DFT results

| Formula | Space group | Case | Theory | Result |
|---|---|---|---|---|
| chalcopyrite copper gallium diselenide | - | (101) surface | DFT (r2SCAN) | surface energy 0.47 J/m2 |
| BaCoRuO5 | P42/mmc | - | DFT (r2SCAN) | density 5.18 g/cm³; cohesive energy 5.05 eV/atom |